Calculated properties

Task: estimate the hybrid DFT (HSE06) result for Hg1 Se1 Sn1 Te1 in No. 186.
Answer: calculated E$_{gap}$ 0.6 eV

Task: estimate the DFT (r2SCAN) result for B6 C1 Na1 in No. 38 (ε$_{biax}$ = +2% in the (001) plane).
Answer: cell volume per atom 8 A^3/atom